Simulation summary

1. Ge2STe (space group Cm, No. 8), (0 1 0) slab, 9.9 Å thick film: CHGNet 0.3.0 (machine-learned potential) surface energy γ 0.10 J m-2
2. CdZnS2 (space group R3m, No. 160), (11-20) slab, 3.9 Å thick film: GGA-PBEsol surface energy γ 0.36 J m-2
3. Ni2In-type MnCoGe, (11-20) slab, 8.2 Å thick film: GGA-PBE surface energy γ 1.59 J m-2
4. Mg5SSe3Te (space group Imm2, No. 44), (1 0 0) slab, 6.4 Å thick film: SevenNet-l3i5+D3(BJ) (machine-learned potential) surface energy γ 0.67 J m-2
5. PtNiSi2 (space group Pmn2_1, No. 31), (1 0 0) slab, 5.2 Å thick film: MACE-MPA-0 (machine-learned potential) surface energy γ 1.59 J m-2
6. In3PSb2 (space group I-4m2, No. 119), (1 0 0) slab, 6.8 Å thick film: GGA-PBE surface energy γ 0.42 J m-2
7. W3Ge2Si4 (space group C2/m), (001) surface, 13.7 Å film: r²SCAN (remark: doubtful: it includes the strain energy of another functional's geometry) surface energy γ 2.07 J m-2
8. gamma-TiCu (space group P4/nmm), (101) surface, 8.3 Å film: PET-OMAD-S (machine-learned potential) surface energy γ 2.32 J m-2
9. InGa2AsSb2 (space group P3m1, No. 156), (11-20) slab, 8.8 Å thick film: GGA-PBE surface energy γ 0.33 J m-2
10. VFeSb (space group F-43m), (110) surface, 8.2 Å film: GGA-PBE (remark: doubtful) surface energy γ 1.80 J m-2
11. Pd4GeSi (space group C2/m, No. 12), (1 0 0) slab, 6.6 Å thick film: GGA-PBEsol surface energy γ 1.10 J m-2
12. α-cristobalite SiO2, (1 0 0) slab, 5.1 Å thick film: LAK (remark: doubtful: it includes the strain energy of another functional's geometry) surface energy γ 0.83 J m-2; vs measured: SiO2 (amorphous): mean surface energy = 0.27 J/m² (surface enthalpy)